Calculated properties

Pb7S4Se3 (Cm), Au substituting for Pb (site 7 of 7), 1 in 21 by AK13 → theoretical widest gap near the Fermi level 1.595 eV, theoretical gap between filled and empty levels 0.000 eV
monoclinic ordered SiS1.5Se0.5 (Cm, No. 8), O atom occupying a S lattice site (site 1 of 3), 6.67% O doping by r²SCAN+D4 → theoretical widest gap near the Fermi level 2.981 eV, theoretical gap between filled and empty levels 2.981 eV
monoclinic MgZn7S5Se3 (Cm, No. 8), Te atom occupying a S lattice site (site 3 of 5), 1 out of 10 by DFT-HSE06 → theoretical widest gap near the Fermi level 2.424 eV, theoretical gap between filled and empty levels 2.424 eV
zircon-type scandium arsenate (I41/amd, No. 141) by DFT-HSE06 → theoretical widest gap near the Fermi level 5.846 eV, theoretical gap between filled and empty levels 5.846 eV
monoclinic ordered Ge0.6875Si0.3125 (Cm, No. 8), In atom occupying a Ge lattice site (site 8 of 11), 1 out of 33 by DFT-r2SCAN → theoretical widest gap near the Fermi level 0.413 eV, theoretical gap between filled and empty levels 0.000 eV
monoclinic MgCd2Hg2Te5 (Cm, No. 8) by r²SCAN+D3(BJ)-ATM → theoretical widest gap near the Fermi level 0.799 eV, theoretical gap between filled and empty levels 0.799 eV
orthorhombic Ca4MgS5 (Immm, No. 71) by mBEEF → theoretical widest gap near the Fermi level 3.328 eV, theoretical gap between filled and empty levels 3.328 eV
orthorhombic InGa7P2As6 (Cmm2, No. 35) by DFT-HSE06 → theoretical widest gap near the Fermi level 1.455 eV, theoretical gap between filled and empty levels 1.455 eV
CaPdSeO6 (P312) by DFT-HSE06 → theoretical widest gap near the Fermi level 3.563 eV, theoretical gap between filled and empty levels 3.563 eV
orthorhombic NbVO5 (Pnma, No. 62), H atom occupying an O lattice site (site 3 of 4), 1 out of 20 by B3LYP (remark: doubtful: a hybrid seldom loses a moment, so this one has probably kept a false state from its start) → theoretical widest gap near the Fermi level 3.172 eV, theoretical gap between filled and empty levels 0.000 eV, net spin moment of the cell 0.000 μB, largest spin moment on one atom 0.002 μB
orthorhombic Zn2NI (Pnma, No. 62), Te atom occupying an I lattice site, 1 out of 8 by DFT-PBEsol (remark: doubtful) → theoretical widest gap near the Fermi level 1.169 eV
rhombohedral ordered In0.25Al0.75P (R3m, No. 160) by DFT-HSE06 → theoretical widest gap near the Fermi level 1.849 eV, theoretical gap between filled and empty levels 1.849 eV